DFT results

Calculations on orthorhombic Sb2Se3 with r2SCAN+rVV10 yield an avg. Bader charge (Sb) of 1.01 e and an avg. Bader charge (Se) of -0.67 e. With r²SCAN, we obtain for the strontium silver silicide Sr3Ag2Si4 (C2/m, No. 12) an average interband ε₂ between 800 and 2500 nm of 12. Calculations on the lithium lanthanum tin telluride LiLaSnTe3 (P2_1/m, No. 11) with r2SCAN+rVV10 yield a La NQCC (absolute value) of 27.7 MHz, a frequency of the uppermost La NQR line of 5.73 MHz, a Vzz(Sn) of -5.41 ×10²¹ V/m² and a quadrupole asymmetry parameter for tin of 0.46. With r²SCAN, we obtain for LaScMgSn2 (I-4m2) a C11 of 102 GPa, a C12 of 36.4 GPa, a C13 of 39.9 GPa, a C33 of 106 GPa, a C44 of 31.1 GPa and a C66 of 44.0 GPa.